First-principles data

ZnGa2GeN4 (space group I-42m), (102) surface | DFT (r2SCAN) | VBM depth below vacuum: 5.57 eV